dissociation of adsorbed CH3CH2OH into adsorbed CH3CHOH and H on the Rh(111) surface precovered with 1.9 MeCp ligands per nm², A = 1.57 nm² by r2SCAN+rVV10//rev-vdW-DF2 (remark: the same calculation in rev-vdW-DF2 missed its lab check on clean surfaces' barriers; any barrier to entering the layer is left out; the slab's lower magnetic state isn't used) → energy of the transition state relative to the gas-phase reactant -0.10 eV
reaction Ru(dmpd)2* → Ru(dmpd)* + dmpd* on Ru(0001) precovered with 3.8 NH per nm², 1.59 nm² cell, dmpd: 2,4-dimethylpentadienyl by r2SCAN+rVV10//rev-vdW-DF2 (remark: the same calculation in rev-vdW-DF2 missed its lab check on clean surfaces' barriers; the path may rise further; any barrier to entering the layer is left out; only an estimate, as no saddle converged) → energy of the transition state relative to the gas-phase reactant -0.77 eV
CH3CH2OH* → CH3CH2O* + H* on Mo(110) already carrying 1.8 × 10¹⁴ CH2CHCHCH2/cm², A = 1.12 nm² by r2SCAN+rVV10//rev-vdW-DF2 (remark: the same calculation in rev-vdW-DF2 missed its lab check on clean surfaces' barriers; the layer has a lower arrangement that the search missed; any barrier to entering the layer is left out) → energy of the transition state relative to the gas-phase reactant -0.70 eV